Calculated properties

ωB97X-D3(BJ) predicts that the transition state of the gas-phase protolysis TaH2Cl3 + H2 → TaH3Cl2 + HCl (singlet path) has a Ta···Cl separation in the bond undergoing cleavage of 2.80 angstrom, a Mayer bond order of the scissile tantalum–chlorine bond of 0.34, a breaking H-H bond distance of 1.56 angstrom, a Mayer bond order of the scissile H–H bond of 0.06, a length of the developing tantalum–hydrogen bond of 1.78 angstrom and a Mayer's bond order for the nascent tantalum-hydrogen bond of 0.87. ωB97X-D3(BJ) gives the protonolysis reaction TaCl₅(g) + HBr(g) → TaBrCl₄(g) + HCl(g) a bond length r(Ta–Cl) (reactant 1, reacting bond) of 2.27 angstrom, a MBO of the reacting Ta–Cl bond in reactant 1 of 1.22, a Hirshfeld charge of Ta in the first reactant of 0.61 e, a d(H–Br) of the reacting bond in the second reactant of 1.42 angstrom and a H–Br Mayer bond order in the second reactant (reacting bond) of 0.99.